First-principles data

formula	space group	method	remark	heat of formation [eV per atom]
Hg3CdSn4Se8	No. 160	PET-MAD-S 1.6+D3(BJ) (machine-learned potential)	-	-0.27
VTaSi	No. 129	MS0	doubtful: it includes the strain energy of another functional's geometry	-0.50
SnY2Te4	No. 12	rev-vdW-DF2	doubtful: it includes the strain energy of another functional's geometry	-1.09
Cu2PtCo	No. 119	PBEsol	-	0.02
CaAg2GeSi	I4mm	r2SCAN	-	-0.31
Ga3CuHf3	No. 12	r²SCAN+SOC	doubtful: it includes the strain energy of another functional's geometry	-0.52
Sc2Co3CuAu3	Cm	BEEF-vdW	doubtful: it includes the strain energy of another functional's geometry	-0.33
Al2Ga4P3Sb3	No. 8	revTPSS	doubtful: it includes the strain energy of another functional's geometry	-0.19
Ni4Zr3Si4	No. 71	PET-OMat-S (machine-learned potential)	-	-0.88
Sc2PdAg	P4/mmm	PET-MAD-S 1.6 (machine-learned potential)	-	-0.60
AlAgSiTe2Se2	No. 5	r2SCAN	-	-0.45
PtBaGe3	No. 107	BEEF-vdW	doubtful: it includes the strain energy of another functional's geometry	-0.60
AgF2H	No. 166	SevenNet-0+D3(BJ) (machine-learned potential)	-	-1.26
MoSe3	No. 63	rSCAN	doubtful: it includes the strain energy of another functional's geometry	-0.11
Au2SeCl2	No. 2	r²SCAN+D3(BJ)	-	-0.33
Ru4Ca3BaO12	No. 6	MS-PBEl	doubtful: it includes the strain energy of another functional's geometry	-1.72